When Si$_\text{Ga}$ (next to 4 Sb) in In$_2$Ga$_2$PSb$_3$ (space group Amm2, #38) (on 1 of 8 sublattice sites) is calculated with optB88-vdW, the computed occupied-unoccupied gap is 0.000 eV.